First-principles data

[r2SCAN+rVV10] CrIr5 (P4/mmm), (110) surface, 7.6 Å thick layer: net spin moment = 0.33 μB/atom
[HSE06 hybrid DFT] W2Pt3Pd (Pmm2), (110) surface, 4.5 Å thick layer: theoretical band gap = 0.00 eV
[r2SCAN meta-GGA] Pt4NiAu (P4/mmm), neutral Pt vacancy (next to 4 Au and 8 Pt), 24-atom supercell, referenced to the pure elements: formation energy E_f = 0.69 eV
[MS1] PdGa3Sn (P21/m), (010) surface, 7.8 Å thick layer: theoretical band gap = 0.00 eV
[r2SCAN meta-GGA] Mo2RuCu (P4mm): formation energy per atom = 0.22 eV per atom
[r2SCAN meta-GGA] ordered Hf1.5Zr0.5MoSi2 (Amm2): density of electronic states g(E) within roughly 0.4 eV on either side of the Fermi level = 0.335 states/eV per atom, Hill shear modulus = 116.3 GPa, E_VRH = 287.1 GPa, Hf2MoSi2–Zr2MoSi2 mixing energy (P4/mbm endmembers as reference) = 0.442 meV per atom, ν (Hill average) = 0.234, isotropic aggregate VP = 6.019 km s⁻¹
[MS-B86bl] TaMo2ReSe8 (Pmm2) (remark: doubtful: it includes the strain energy of another functional's geometry): formation energy per atom = -0.49 eV per atom
[GFN1-xTB (tight binding)] Si5C (Cm), substitutional Sb impurity at the Si site (site 5 of 10), 5% Sb substitution: density of electronic states g(E) within roughly 0.4 eV on either side of the Fermi level = 0.195 states/eV per atom
[BEEF-vdW] TiPtNi3Al5 (P1), neutral Ni vacancy (next to 8 Al, 2 Ni and 2 Pt), 30 atoms per supercell: density of electronic states g(E) within roughly 0.4 eV on either side of the Fermi level = 0.497 states/eV per atom
[r2SCAN meta-GGA] ScPtPdNi (Pmmm), neutral Ni-on-Sc antisite, 32-atom cell, from the pure elements: formation energy E_f = 3.41 eV
[HSE06 hybrid DFT] Sc4RuPd3 (P4/mmm), substitutional Ir impurity at the Ru site, substituted fraction x = 1/4: ΔE_sub = -0.87 eV
[DFT (PBEsol)] Hf3Nb3CoSb2 (P-62m): formation energy per atom = -0.34 eV per atom
[DFT (PBEsol)] A15 trimolybdenum silicide (Pm-3n), substitutional In impurity at the Mo site, substituted fraction x = 1/24: density of electronic states g(E) within roughly 0.4 eV on either side of the Fermi level = 0.516 states/eV per atom
[rVV10] Hf2TaS5Te (Cm): formation energy per atom = -1.33 eV per atom
[MACE-MPA-0 (machine-learned potential)] Ca2AuO2Br (R-3m) (remark: without LO-TO splitting): highest-frequency Γ mode without LO–TO splitting = 495 cm⁻¹
[rMS-RPBEl] La2PtPd (R-3m), (11-20) surface, 8.4 Å film: density of electronic states g(E) within roughly 0.2 eV on either side of the Fermi level = 0.708 states/eV per atom